Relaxed structures from a DFT study of an adlayer of SiH on Si/Ti-terminated Ti5Si3(0001)

They can include metastable forms and reference structures, such as a clean host or a free molecule. Learned potentials proposed many of the starting structures, and made any amorphous part.

A slab (H24Si60Ti54, net moment 1.1 μB), relaxed in rev-vdW-DF2 with the first 48 atoms held:
138
Lattice="12.894 0 0 -6.447 11.1665 0 0 0 25" pbc="T T F"
Si 6.447 0.807 6
Si 2.525 1.458 6
Si 10.369 1.458 6
Ti 0 1.858 6
Ti 4.838 2.793 6
Ti 8.056 2.793 6
Si 0 4.529 6
Si 3.922 5.18 6
Si 8.972 5.18 6
Ti 6.447 5.58 6
Ti -1.609 6.515 6
Ti 1.609 6.515 6
Si 6.447 8.251 6
Si -2.525 8.902 6
Si 2.525 8.902 6
Ti 0 9.303 6
Ti -4.838 10.237 6
Ti 4.838 10.237 6
Ti 4.298 0 7.276
Ti 8.596 0 7.276
Ti -2.149 3.722 7.276
Ti 2.149 3.722 7.276
Ti -4.298 7.444 7.276
Ti 4.298 7.444 7.276
Ti 1.609 0.929 8.552
Ti 11.285 0.929 8.552
Ti 6.447 1.864 8.552
Si 3.922 2.264 8.552
Si 8.972 2.264 8.552
Si 0 2.915 8.552
Ti 4.838 4.651 8.552
Ti 8.056 4.651 8.552
Ti 0 5.586 8.552
Si -2.525 5.987 8.552
Si 2.525 5.987 8.552
Si 6.447 6.637 8.552
Ti -1.609 8.373 8.552
Ti 1.609 8.373 8.552
Ti 6.447 9.308 8.552
Si -3.922 9.709 8.552
Si 3.922 9.709 8.552
Si 0 10.36 8.552
Ti 4.298 0 9.829
Ti 8.596 0 9.829
Ti -2.149 3.722 9.829
Ti 2.149 3.722 9.829
Ti -4.298 7.444 9.829
Ti 4.298 7.444 9.829
Ti -0.014 1.867 11.026
Ti 4.858 2.797 11.046
Ti 8.004 2.811 11.046
Ti 1.596 6.546 11.023
Ti -4.872 10.273 11.021
Ti 4.897 10.285 10.999
Si 6.445 0.756 11.101
Si 2.533 1.494 11.143
Si 10.338 1.492 11.112
Si 3.901 5.195 11.138
Si 8.996 5.204 11.121
Ti 6.447 5.548 11.09
Ti -1.606 6.522 11.053
Si 6.47 8.227 11.085
Si -2.561 8.899 11.115
Ti 0.011 9.24 11.085
Si -0.003 4.517 11.19
Si 2.603 8.909 11.166
Ti -2.189 11.129 12.393
Ti 2.206 11.143 12.449
Ti 10.666 3.747 12.494
Ti 2.152 3.759 12.513
Ti -4.29 7.436 12.513
Ti 4.466 7.381 12.515
Si -0.047 3.002 13.335
Si 4.055 9.649 13.326
Si 8.865 2.199 13.449
Si 2.59 6.041 13.359
Si -4.036 9.723 13.428
Si 0.068 10.391 13.411
Si 3.829 2.187 13.476
Ti 4.939 4.472 13.534
Si -2.496 6.002 13.509
Ti 1.495 0.962 13.639
Ti 6.346 1.781 13.584
Si 6.622 6.491 13.591
Ti 11.275 0.944 13.664
Ti -1.708 8.467 13.724
Ti 1.739 8.494 13.811
Ti 0.163 5.542 13.953
Ti 6.442 9.201 14.196
Ti 8.242 4.481 14.332
Si -1.802 10.852 14.802
Si 2.545 10.986 14.944
Si 10.498 3.184 15.041
Si 4.571 6.516 14.986
Si -0.051 9.055 15.499
Si 6.287 3.319 15.597
Si -0.285 1.86 15.666
Si 1.499 4.084 15.702
Si -1.325 6.78 15.696
Si 4.906 10.666 15.743
Si 1.596 6.719 15.764
Si -5.14 10.641 15.805
Si 2.449 1.871 15.866
Si 4.005 4.022 15.904
Si -2.96 8.642 15.932
Si 6.834 5.84 16.018
H 3.045 6.113 16.047
Si -0.811 4.384 16.142
Si 2.764 8.897 16.119
Si 4.845 1.51 16.197
Si 9.3 5.997 16.189
H -3.597 10.295 16.171
Si 7.66 8.052 16.276
Si 5.028 8.303 16.32
H 10.093 2.395 16.433
Si 8.54 3.063 16.594
H -0.11 9.526 16.913
Si 8.26 0.794 16.973
H 6.568 3.236 17.131
H -0.856 7.093 17.102
H -0.287 1.615 17.152
H 1.546 4.423 17.197
H 1.237 6.854 17.225
H 4.894 10.887 17.234
H 4.061 4.478 17.343
H -2.412 8.834 17.328
H -5.48 10.861 17.255
H 2.189 1.7 17.35
H 6.407 5.431 17.409
H 6.929 0.351 17.471
H 2.195 9.208 17.475
H -0.887 4.489 17.636
H 4.984 1.212 17.663
H 9.222 5.894 17.696
H 5.282 8.096 17.784
H 7.656 8.359 17.752
H 8.832 3.723 17.908
H 9.265 0.438 18.027

A slab (H24Si60Ti54, net moment 1.1 μB), relaxed in rev-vdW-DF2 with the first 48 atoms held:
138
Lattice="12.894 0 0 -6.447 11.1665 0 0 0 25" pbc="T T F"
Si 6.447 0.807 6
Si 2.525 1.458 6
Si 10.369 1.458 6
Ti 0 1.858 6
Ti 4.838 2.793 6
Ti 8.056 2.793 6
Si 0 4.529 6
Si 3.922 5.18 6
Si 8.972 5.18 6
Ti 6.447 5.58 6
Ti -1.609 6.515 6
Ti 1.609 6.515 6
Si 6.447 8.251 6
Si -2.525 8.902 6
Si 2.525 8.902 6
Ti 0 9.303 6
Ti -4.838 10.237 6
Ti 4.838 10.237 6
Ti 4.298 0 7.276
Ti 8.596 0 7.276
Ti -2.149 3.722 7.276
Ti 2.149 3.722 7.276
Ti -4.298 7.444 7.276
Ti 4.298 7.444 7.276
Ti 1.609 0.929 8.552
Ti 11.285 0.929 8.552
Ti 6.447 1.864 8.552
Si 3.922 2.264 8.552
Si 8.972 2.264 8.552
Si 0 2.915 8.552
Ti 4.838 4.651 8.552
Ti 8.056 4.651 8.552
Ti 0 5.586 8.552
Si -2.525 5.987 8.552
Si 2.525 5.987 8.552
Si 6.447 6.637 8.552
Ti -1.609 8.373 8.552
Ti 1.609 8.373 8.552
Ti 6.447 9.308 8.552
Si -3.922 9.709 8.552
Si 3.922 9.709 8.552
Si 0 10.36 8.552
Ti 4.298 0 9.829
Ti 8.596 0 9.829
Ti -2.149 3.722 9.829
Ti 2.149 3.722 9.829
Ti -4.298 7.444 9.829
Ti 4.298 7.444 9.829
Ti -0.004 1.848 11.037
Ti 4.842 2.793 11.044
Ti 8.053 2.804 11.043
Ti 6.432 5.483 10.967
Si 6.451 8.19 11.024
Ti 0.004 9.258 11.018
Ti 4.864 10.245 11.036
Ti -4.885 10.251 11.024
Si 6.465 0.778 11.134
Si 2.511 1.502 11.146
Si 3.882 5.181 11.103
Si 9.001 5.196 11.129
Ti -1.607 6.528 11.081
Ti 1.595 6.524 11.051
Si -2.554 8.933 11.097
Si 10.361 1.502 11.2
Si -0.02 4.502 11.208
Si 2.573 8.904 11.199
Ti 4.253 0.033 12.391
Ti -4.294 7.49 12.44
Ti 8.67 0.003 12.472
Ti 4.403 7.34 12.464
Ti 2.16 3.805 12.561
Ti 10.66 3.844 12.698
Si 6.625 6.412 13.306
Si 0.07 10.488 13.253
Si 3.946 2.334 13.424
Si -0.029 2.978 13.362
Ti 6.489 9.156 13.427
Si 3.987 9.564 13.385
Si 8.865 2.241 13.487
Si 2.528 6.114 13.471
Si -3.987 9.771 13.488
Ti 6.366 1.935 13.613
Si -2.519 6.227 13.585
Ti 1.54 0.943 13.734
Ti -1.706 8.726 13.723
Ti 0.065 5.626 13.784
Ti 11.277 0.812 13.868
Ti 4.821 4.828 14.126
Ti 1.474 8.508 14.069
Ti 8.171 4.596 14.312
Si 4.655 0.086 14.745
Si 4.978 7.478 14.937
Si 2.61 10.741 14.915
Si 2.509 2.933 15.249
Si -1.697 4.69 15.311
Si 6.49 10.662 15.321
Si 10.328 2.606 15.359
Si -0.801 7.224 15.454
Si 0.06 1.992 15.696
Si 6.281 3.365 15.707
Si 7.234 8.243 15.694
Si -0.3 9.592 15.744
Si 1.69 6.518 15.835
Si 8.896 6.418 15.942
Si -3.214 8.818 15.896
H 8.142 0.466 16.048
Si 6.581 0.86 15.955
Si 0.705 4.272 15.951
Si 6.486 5.846 15.954
H 4.058 0.491 16.13
Si -4.116 11.136 16.062
H 3.41 2.415 16.344
Si 4.418 10.833 16.427
Si 3.644 5.237 16.481
Si 2.2 8.86 16.475
Si 8.614 3.338 16.748
H -2.063 5.199 16.692
H -5.718 10.57 16.728
H -1.053 7.089 16.921
Si 4.399 8.517 17.004
H 5.805 3.284 17.133
H 6.899 8.52 17.149
H 0.061 1.572 17.152
H -0.707 9.426 17.187
H 1.207 6.889 17.259
H -2.771 8.66 17.337
H 2.369 0.586 17.438
H 6.158 0.932 17.395
H 0.451 4.493 17.428
H 4.171 6.347 17.394
H 9.016 6.385 17.446
H 8.111 2.128 17.49
H 6.415 5.751 17.456
H 10.634 0.594 17.588
H 3.344 4.256 17.59
H 1.512 9.472 17.668
H 9.081 4.235 17.855
H 4.893 8.253 18.39

A slab (H24Si60Ti54, net moment 1.1 μB), relaxed in rev-vdW-DF2 with the first 48 atoms held:
138
Lattice="12.894 0 0 -6.447 11.1665 0 0 0 25" pbc="T T F"
Si 6.447 0.807 6
Si 2.525 1.458 6
Si 10.369 1.458 6
Ti 0 1.858 6
Ti 4.838 2.793 6
Ti 8.056 2.793 6
Si 0 4.529 6
Si 3.922 5.18 6
Si 8.972 5.18 6
Ti 6.447 5.58 6
Ti -1.609 6.515 6
Ti 1.609 6.515 6
Si 6.447 8.251 6
Si -2.525 8.902 6
Si 2.525 8.902 6
Ti 0 9.303 6
Ti -4.838 10.237 6
Ti 4.838 10.237 6
Ti 4.298 0 7.276
Ti 8.596 0 7.276
Ti -2.149 3.722 7.276
Ti 2.149 3.722 7.276
Ti -4.298 7.444 7.276
Ti 4.298 7.444 7.276
Ti 1.609 0.929 8.552
Ti 11.285 0.929 8.552
Ti 6.447 1.864 8.552
Si 3.922 2.264 8.552
Si 8.972 2.264 8.552
Si 0 2.915 8.552
Ti 4.838 4.651 8.552
Ti 8.056 4.651 8.552
Ti 0 5.586 8.552
Si -2.525 5.987 8.552
Si 2.525 5.987 8.552
Si 6.447 6.637 8.552
Ti -1.609 8.373 8.552
Ti 1.609 8.373 8.552
Ti 6.447 9.308 8.552
Si -3.922 9.709 8.552
Si 3.922 9.709 8.552
Si 0 10.36 8.552
Ti 4.298 0 9.829
Ti 8.596 0 9.829
Ti -2.149 3.722 9.829
Ti 2.149 3.722 9.829
Ti -4.298 7.444 9.829
Ti 4.298 7.444 9.829
Ti -0.014 1.867 11.025
Ti 4.858 2.797 11.045
Ti 8.004 2.811 11.046
Ti 1.597 6.546 11.023
Ti -4.872 10.273 11.021
Ti 4.897 10.285 11
Si 6.445 0.756 11.102
Si 2.533 1.494 11.143
Si 10.339 1.492 11.113
Si 3.901 5.195 11.138
Si 8.996 5.205 11.121
Ti 6.447 5.547 11.089
Ti -1.606 6.522 11.052
Si 6.47 8.227 11.085
Si -2.561 8.899 11.115
Ti 0.011 9.24 11.085
Si -0.003 4.517 11.19
Si 2.603 8.909 11.166
Ti -2.189 11.128 12.393
Ti 2.207 11.143 12.449
Ti 10.666 3.747 12.494
Ti 2.153 3.759 12.512
Ti -4.289 7.437 12.512
Ti 4.467 7.381 12.515
Si -0.047 3.003 13.335
Si 4.055 9.649 13.327
Si 8.865 2.199 13.449
Si 2.591 6.041 13.36
Si -4.038 9.723 13.429
Si 0.069 10.391 13.411
Si 3.829 2.187 13.475
Ti 4.939 4.472 13.533
Si -2.496 6.002 13.51
Ti 1.494 0.962 13.639
Ti 6.346 1.779 13.585
Si 6.624 6.49 13.59
Ti 11.275 0.944 13.664
Ti -1.709 8.468 13.724
Ti 1.739 8.493 13.81
Ti 0.162 5.543 13.951
Ti 6.441 9.199 14.198
Ti 8.243 4.48 14.333
Si -1.799 10.852 14.803
Si 2.545 10.986 14.944
Si 10.498 3.182 15.041
Si 4.575 6.518 14.985
Si -0.051 9.055 15.498
Si 6.287 3.319 15.595
Si -0.282 1.861 15.664
Si 1.498 4.08 15.698
Si -1.326 6.78 15.696
Si 4.906 10.667 15.742
Si 1.595 6.718 15.764
Si -5.14 10.64 15.806
Si 2.452 1.867 15.867
Si 4.005 4.021 15.903
Si -2.961 8.645 15.934
Si 6.836 5.84 16.016
H 3.042 6.111 16.049
Si -0.811 4.385 16.14
Si 2.762 8.896 16.119
Si 4.848 1.509 16.2
Si 9.301 5.995 16.189
H -3.597 10.296 16.171
Si 7.662 8.051 16.279
Si 5.025 8.305 16.321
H 10.095 2.398 16.436
Si 8.538 3.062 16.597
H -0.108 9.523 16.913
Si 8.261 0.792 16.975
H 6.569 3.238 17.131
H -0.86 7.092 17.102
H -0.284 1.617 17.15
H 1.547 4.418 17.194
H 1.231 6.853 17.224
H 4.893 10.89 17.234
H 4.06 4.474 17.343
H -2.41 8.836 17.328
H -5.482 10.86 17.256
H 2.192 1.698 17.351
H 6.406 5.431 17.407
H 6.93 0.348 17.471
H 2.191 9.208 17.475
H -0.886 4.489 17.635
H 4.986 1.213 17.667
H 9.223 5.893 17.696
H 5.282 8.094 17.784
H 7.656 8.355 17.756
H 8.831 3.722 17.91
H 9.266 0.437 18.029

A slab (H24Si60Ti54, net moment 1 μB), relaxed in rev-vdW-DF2 with the first 48 atoms held:
138
Lattice="12.894 0 0 -6.447 11.1665 0 0 0 25" pbc="T T F"
Si 6.447 0.807 6
Si 2.525 1.458 6
Si 10.369 1.458 6
Ti 0 1.858 6
Ti 4.838 2.793 6
Ti 8.056 2.793 6
Si 0 4.529 6
Si 3.922 5.18 6
Si 8.972 5.18 6
Ti 6.447 5.58 6
Ti -1.609 6.515 6
Ti 1.609 6.515 6
Si 6.447 8.251 6
Si -2.525 8.902 6
Si 2.525 8.902 6
Ti 0 9.303 6
Ti -4.838 10.237 6
Ti 4.838 10.237 6
Ti 4.298 0 7.276
Ti 8.596 0 7.276
Ti -2.149 3.722 7.276
Ti 2.149 3.722 7.276
Ti -4.298 7.444 7.276
Ti 4.298 7.444 7.276
Ti 1.609 0.929 8.552
Ti 11.285 0.929 8.552
Ti 6.447 1.864 8.552
Si 3.922 2.264 8.552
Si 8.972 2.264 8.552
Si 0 2.915 8.552
Ti 4.838 4.651 8.552
Ti 8.056 4.651 8.552
Ti 0 5.586 8.552
Si -2.525 5.987 8.552
Si 2.525 5.987 8.552
Si 6.447 6.637 8.552
Ti -1.609 8.373 8.552
Ti 1.609 8.373 8.552
Ti 6.447 9.308 8.552
Si -3.922 9.709 8.552
Si 3.922 9.709 8.552
Si 0 10.36 8.552
Ti 4.298 0 9.829
Ti 8.596 0 9.829
Ti -2.149 3.722 9.829
Ti 2.149 3.722 9.829
Ti -4.298 7.444 9.829
Ti 4.298 7.444 9.829
Ti 4.854 2.794 11.02
Si 8.985 5.166 10.979
Ti 6.433 5.525 10.998
Ti 0.019 9.276 11.009
Ti -4.863 10.243 11.023
Si 6.465 0.778 11.14
Si 2.551 1.452 11.131
Si 10.365 1.471 11.097
Ti 0.018 1.829 11.06
Ti 8.011 2.816 11.089
Ti -1.613 6.481 11.079
Ti 1.563 6.567 11.086
Si -2.554 8.89 11.071
Ti 4.895 10.244 11.055
Si -0.008 4.48 11.207
Si 3.877 5.189 11.162
Si 6.479 8.195 11.193
Si 2.574 8.97 11.224
Ti 10.638 3.718 12.425
Ti 4.302 7.463 12.439
Ti -2.122 11.134 12.406
Ti 8.645 0.163 12.546
Ti 2.136 3.658 12.468
Ti 8.689 7.22 12.479
Si 6.454 6.619 13.35
Si -3.771 9.499 13.295
Si 3.948 2.265 13.396
Si 2.543 5.889 13.378
Ti -1.491 8.269 13.373
Si 0.033 10.311 13.383
Si 0.007 2.898 13.466
Si 3.914 9.756 13.48
Si -2.401 5.95 13.628
Ti 1.659 0.71 13.668
Si 8.744 2.461 13.651
Ti 4.871 4.623 13.82
Ti 1.689 8.341 13.826
Ti 11.142 1.134 13.877
Ti 6.511 9.268 13.853
Ti 0.122 5.537 14.114
Ti 6.357 1.68 14.171
Ti 8.071 4.997 14.619
Si 4.087 0.172 14.819
Si 10.436 3.775 14.931
Si 4.16 7.13 14.875
Si 12.689 0.104 15.51
Si 7.513 7.54 15.545
Si -0.263 7.79 15.47
Si 1.029 10.751 15.485
Si -4.571 9.914 15.622
Si 6.313 3.513 15.83
Si -2.588 8.592 15.833
Si 2.169 1.736 15.911
Si 1.797 6.51 15.856
H -1.91 10.305 15.883
Si 3.542 3.878 15.966
Si 5.853 5.852 15.986
H 3.299 6.062 16.023
Si 5.177 8.944 16.036
Si 2.797 9.195 15.973
Si 9.842 0.513 16.05
Si -0.964 2.414 16.133
Si 0.962 3.917 16.062
Si -1.159 5.605 16.306
Si 4.665 1.797 16.367
Si -3.399 6.346 16.376
Si 7.928 1.8 16.587
H 0.178 10.306 16.653
H -0.057 8.127 16.92
H 12.767 0.105 17.017
Si 8.577 4.055 17.148
H 7.468 7.757 17.062
H -4.705 10.162 17.103
H 5.995 3.6 17.315
H 1.621 6.645 17.342
H -2.251 8.903 17.28
H 2.087 1.354 17.372
H 3.588 4.35 17.406
H 2.414 8.93 17.413
H 10.248 0.238 17.49
H 1.077 4.191 17.545
H 5.589 5.864 17.465
H 5.489 8.78 17.498
H 11.52 2.195 17.566
H -0.763 5.43 17.748
H 4.853 1.249 17.75
H 7.303 1.216 17.836
H 9.947 3.978 17.78
H -3.722 6.519 17.848
H 7.695 4.486 18.288

A slab (H24Si60Ti54, net moment 1.1 μB), relaxed in rev-vdW-DF2 with the first 48 atoms held:
138
Lattice="12.894 0 0 -6.447 11.1665 0 0 0 25" pbc="T T F"
Si 6.447 0.807 6
Si 2.525 1.458 6
Si 10.369 1.458 6
Ti 0 1.858 6
Ti 4.838 2.793 6
Ti 8.056 2.793 6
Si 0 4.529 6
Si 3.922 5.18 6
Si 8.972 5.18 6
Ti 6.447 5.58 6
Ti -1.609 6.515 6
Ti 1.609 6.515 6
Si 6.447 8.251 6
Si -2.525 8.902 6
Si 2.525 8.902 6
Ti 0 9.303 6
Ti -4.838 10.237 6
Ti 4.838 10.237 6
Ti 4.298 0 7.276
Ti 8.596 0 7.276
Ti -2.149 3.722 7.276
Ti 2.149 3.722 7.276
Ti -4.298 7.444 7.276
Ti 4.298 7.444 7.276
Ti 1.609 0.929 8.552
Ti 11.285 0.929 8.552
Ti 6.447 1.864 8.552
Si 3.922 2.264 8.552
Si 8.972 2.264 8.552
Si 0 2.915 8.552
Ti 4.838 4.651 8.552
Ti 8.056 4.651 8.552
Ti 0 5.586 8.552
Si -2.525 5.987 8.552
Si 2.525 5.987 8.552
Si 6.447 6.637 8.552
Ti -1.609 8.373 8.552
Ti 1.609 8.373 8.552
Ti 6.447 9.308 8.552
Si -3.922 9.709 8.552
Si 3.922 9.709 8.552
Si 0 10.36 8.552
Ti 4.298 0 9.829
Ti 8.596 0 9.829
Ti -2.149 3.722 9.829
Ti 2.149 3.722 9.829
Ti -4.298 7.444 9.829
Ti 4.298 7.444 9.829
Ti 0.019 9.212 10.933
Ti -0.008 1.848 11.048
Ti 4.853 2.781 11.04
Ti 6.434 5.528 11.031
Ti -4.872 10.252 11.007
Si 10.36 1.479 11.095
Ti 8.014 2.802 11.087
Si 8.978 5.191 11.088
Ti -1.611 6.503 11.059
Ti 1.592 6.545 11.071
Si -2.557 8.894 11.057
Ti 4.898 10.261 11.079
Si 6.464 0.752 11.15
Si 2.527 1.479 11.152
Si 0.006 4.495 11.211
Si 3.888 5.181 11.153
Si 6.475 8.205 11.162
Si 2.594 8.928 11.218
Ti 10.643 3.726 12.419
Ti -2.17 11.117 12.351
Ti 8.695 0.076 12.475
Ti -4.215 7.411 12.491
Ti 4.392 7.417 12.494
Ti 2.191 3.701 12.567
Si 0.09 10.301 13.162
Si -0.039 3.009 13.367
Si 2.574 5.995 13.393
Si 6.617 6.524 13.435
Si -3.938 9.691 13.358
Si 3.89 2.127 13.45
Si -2.438 5.988 13.529
Ti -1.596 8.426 13.498
Si 3.921 9.695 13.51
Si 8.849 2.265 13.606
Ti 4.912 4.495 13.59
Ti 1.396 0.828 13.677
Ti 11.228 1.069 13.875
Ti 1.623 8.383 13.87
Ti 0.119 5.574 14.013
Ti 6.493 9.156 13.988
Ti 6.368 1.545 14.078
Ti 8.222 4.638 14.329
Si -1.746 10.751 14.714
Si -2.105 3.689 14.896
Si 4.63 6.737 14.903
Si 0.741 10.56 15.436
Si -0.397 7.647 15.514
Si 6.269 3.497 15.607
Si -4.558 10.382 15.653
Si 5.848 10.856 15.671
Si 3.646 4.039 15.773
Si 1.881 6.724 15.818
Si -2.747 8.617 15.811
Si 2.26 1.947 15.85
Si -0.39 2.215 15.895
Si 1.119 4.138 15.938
Si 6.691 5.938 15.933
H 3.349 6.082 15.994
H 3.849 0.116 16.052
Si 9.9 0.471 16.114
Si 4.716 1.599 16.129
Si 7.703 8.106 16.139
Si 2.738 9.278 16.097
Si -1.272 5.505 16.243
Si 9.321 6.185 16.165
Si 4.986 8.573 16.235
Si 7.853 1.622 16.333
H 0.067 10.186 16.741
H -0.158 8.05 16.943
Si 8.759 3.728 16.958
H 5.93 3.487 17.085
H -4.508 10.692 17.129
H 3.807 4.394 17.24
H -2.332 8.909 17.236
H 6.101 10.921 17.153
H 2.071 1.714 17.338
H 1.651 6.664 17.305
H -0.623 2.027 17.373
H 1.207 4.306 17.438
H 6.327 5.693 17.379
H 10.374 0.653 17.545
H 2.198 9.105 17.501
H 4.992 1.287 17.572
H 10.084 3.479 17.634
H 7.687 8.429 17.611
H 7.26 1.17 17.654
H -0.866 5.195 17.654
H 9.037 6.17 17.664
H 5.347 8.288 17.667
H 7.861 4.136 18.091
